Formula	Symmetry	experiment	Method	Computed band-gap energy [eV]
MgO	Fm-3m, #225	band gap 7.7 eV (direct, optical)	LDA	4.89
HfTa2Nb2	R-3m	-	HSE	0.00